Calculated properties

DFT-HSE06 run on Zn4Rh5Mg (P4/mmm), (110) surface plane, slab thickness = 8.5 Å (remark: doubtful) finished: electronic density of states near the Fermi level (within about 0.2 eV) = 0.359 states/eV per atom
DFT-PBEsol run on W2RuIr4Cu (P3m1) finished: electronic density of states near the Fermi level (within about 0.2 eV) = 0.734 states/eV per atom, G_Hill = 159.7 GPa, Young's modulus (Voigt–Reuss–Hill average) = 411.1 GPa, C11 = 577.3 GPa, C12 = 215.3 GPa, C13 = 188.0 GPa
DFT-r2SCAN run on Ni3La2Si2, thin film exposing the (001) face, thickness: approx. 12 Å, indexing: ordered cell finished: electronic density of states near the Fermi level (within about 0.2 eV) = 0.641 states/eV per atom
GAM run on Al4PtCo2Ru, thin film exposing the (11-20) face, ~8 Å thick ({110} of the parent cubic lattice), outermost Al replaced by Ga (remark: doubtful) finished: electronic density of states near the Fermi level (within about 0.2 eV) = 0.609 states/eV per atom
r²SCAN+SOC run on Sc2SiSe (Cmcm), (001) surface, 7.4 Å film (remark: doubtful: the average over energy may be far from the value at the Fermi level itself, and can even change the other way) finished: electronic density of states near the Fermi level (within about 0.2 eV) = 0.673 states/eV per atom
HSEsol run on Ti2Nb3N5 (I4/mmm) finished: electronic density of states near the Fermi level (within about 0.2 eV) = 0.347 states/eV per atom
DFT-HSE06 run on ZnRh3Nb2 (P4/mmm), (110) surface plane, slab thickness = 4.1 Å (remark: doubtful) finished: electronic density of states near the Fermi level (within about 0.2 eV) = 0.461 states/eV per atom
DFT-r2SCAN run on MoTa2Ge2Si4 (C2), (001) surface plane, slab thickness = 19.8 Å finished: electronic density of states near the Fermi level (within about 0.2 eV) = 0.468 states/eV per atom
DFT-r2SCAN run on AlZn4Cu4 (I4/mmm), (100) surface plane, slab thickness = 7.8 Å (remark: doubtful) finished: electronic density of states near the Fermi level (within about 0.2 eV) = 0.424 states/eV per atom
DFT-HSE06 run on V3Mo2 (R-3m) finished: electronic density of states near the Fermi level (within about 0.2 eV) = 0.654 states/eV per atom
BEEF-vdW run on Ge3Si2C (P3m1) finished: electronic density of states near the Fermi level (within about 0.2 eV) = 0.078 states/eV per atom
r²SCAN+D3(BJ)-ATM run on PdLa3Ge3 (Imm2) finished: electronic density of states near the Fermi level (within about 0.2 eV) = 0.732 states/eV per atom
HISS run on NiYGe3 (Cmmm), (100) surface plane, slab thickness = 6.1 Å finished: electronic density of states near the Fermi level (within about 0.2 eV) = 0.380 states/eV per atom
r²SCAN-L run on LaMg2As2, thin film exposing the (10-11) face, thickness: approx. 10 Å, indexing: ordered cell finished: electronic density of states near the Fermi level (within about 0.2 eV) = 0.479 states/eV per atom
DFT-r2SCAN run on Ni2PtRh (P4mm) finished: electronic density of states near the Fermi level (within about 0.2 eV) = 1.167 states/eV per atom, average electron speed at the Fermi level = 3.335 10⁵ m/s, spin polarization around the Fermi energy = -56.69 %, maximum spin magnetic moment on a single atom = 0.896 μ_B
r²SCAN+rVV10 run on AgMg3Sr4 (P4/mmm), (110) surface plane, slab thickness = 8.6 Å finished: electronic density of states near the Fermi level (within about 0.2 eV) = 0.899 states/eV per atom